r2SCAN predicts that a neutral Pd-on-Cu antisite in Hf4PdCu (Cmmm) (36-atom cell) has a mean outward shift of the defect site's first shell of neighbours of 0.012 Å and a largest shift of a host atom of 0.028 Å.